Calculated properties

compound, space group, system, theory, remark, result
gaseous CuCl(CO), -, name: carbonylchlorocopper, binary-encounter-Bethe (BEB) theory on G0W0 levels//ωB97X-D3(BJ), not checked against measurements, peak total electron-impact ionization cross section 9.46 Å²; electron energy at the peak of the ionization cross section 98 eV
HfZrO4, No. 7, "N-on-O substitution paired with a N-on-O substitution, polar orthorhombic phase, Hf and Zr in alternate (001) planes, charge +1, spin 1/2, on the O site with 1 Hf and 2 Zr at a mean 2.11 Å and the O site with 1 Hf and 2 Zr at a mean 2.11 Å, about C1 symmetry, nucleus: Hf with 6 O at 2.04 to 2.25 Å and 1 N at 2.34 Å, 3.18 Å from the atom with the most spin", HSE06, the isotropic part lacks core polarization, isotropic ¹⁷⁷Hf hyperfine coupling a 81.7 MHz; axial ¹⁷⁷Hf hyperfine coupling b (A∥ = a + 2b) 5.69 MHz
Si(111) with a single hydrogen atom chemisorbed on each first-layer silicon atom, -, "etch step (*Si)3Si(OH) + H2O(g) + NH3(g) → (*Si)2Si(OH)2 + *SiH + NH3(g) (H2O breaking the Si-Si back bond, with NH3 as the proton's relay), cell area 1.15 nm²", r2SCAN+rVV10, -, zero-point correction to the co-adsorption energy of both molecules before reaction 0.18 eV; zero-point correction to the reaction energy (from the separated reactants to the separated products) 0.03 eV
gaseous Si(CF3)2, -, name: bis(trifluoromethyl)silicon, G0W0@ωB97X-D3(BJ)//ωB97X-D3(BJ), -, "binding energy of occupied level 1 (counted from the highest, with levels of like energy grouped) 10.7 eV; binding energy of occupied level 2 (counted from the highest, with levels of like energy grouped) 12.4 eV; binding energy of occupied level 3 (counted from the highest, with levels of like energy grouped) 15.4 eV; binding energy of occupied level 4 (counted from the highest, with levels of like energy grouped) 15.8 eV; binding energy of occupied level 5 (counted from the highest, with levels of like energy grouped) 15.8 eV; binding energy of occupied level 6 (counted from the highest, with levels of like energy grouped) 16.2 eV"